First-principles data

transition-state theory on rev-vdW-DF2//r2SCAN+rVV10 run on a-HfO2 with an OH site density of 6.7 sites/nm², reaction Hf(NO3)4 → Hf(NO3)3* + NO3* at a full inhibitor layer of acetic acid (bound by AcOH + OH* → C2H3O2* + H2O; 6.7 per nm²), in-plane cell area 1.19 nm², pressure of the gas 10 Pa (remark: not checked against measurements; a higher saddle may lie on the way; a surface atom is drawn up, over an unknown barrier; no saddle was found; one patch of a glass that a learned potential made; the products lie above the transition state; with estimated vibrations) finished: log10 of the site-normalized forward reaction rate in s⁻¹ at 250 °C, treating the reaction as irreversible = -10.8